Formula & Symmetry & Case & Theory & Result \\
\hline
Zr$_{2}$ZnGa$_{2}$ & P4/mbm, no. 127 & (211) surface & r2SCAN & work function 4.2 eV \\
Ba$_{2}$AgZn$_{3}$ & Fmmm, no. 69 & (110) surface & r2SCAN & work function 2.5 eV \\
RhZn & Pm-3m, no. 221 & (110) surface, sites: 2 & RPA, on RPBE's structures & adsorption energy of H in the RPA -0.62 eV; adsorption energy of CO in the RPA -1.62 eV; adsorption energy of H less that of CO in the RPA 1.01 eV \\
Hf3CoAl2C & Fd-3m & - & r2SCAN & volume 15 Å³/atom \\